r2SCAN on r2SCAN+rVV10 geometries run on Ru(0001) with 1 ML of H in fcc sites, C atom (in C6H19N2Si, which has no bond to the surface; bonded to 3 H and N; C-N 1.46 Å) of reacted SiMe2(NMe2)2 (turned into C6H19N2Si (with H from the slab, with no bond to the surface)), at a coverage of 0.99/nm² (remark: other products may be lower; the hole is probably overscreened in this small cell; a charge-transfer final state, so the main line may lie higher) finished: Q_Bader of C (final state, incl. core-hole charge) = -0.76 e, change in adsorbate Bader electron population from the ground state to the core-hole state (overestimates electron transfer) = 0.41
r2SCAN on r2SCAN+rVV10 geometries run on α-cristobalite SiO2(101) with 4.9 single silanols per nm², C atom (in a molecule with no bond to the surface; bonded to 3 H and C; one of 2 alike) of intact adsorbed Hf(MeCp)2Me(OMe), coverage 0.61 per nm² finished: ground-state partial charge on C from Bader analysis = -0.02 e, Q_Bader of C (final state, incl. core-hole charge) = -1.10 e, change in adsorbate Bader electron population from the ground state to the core-hole state (overestimates electron transfer) = 0.05, spread of the C 1s initial-state shifts across like atoms (highest minus lowest) = 0.18 eV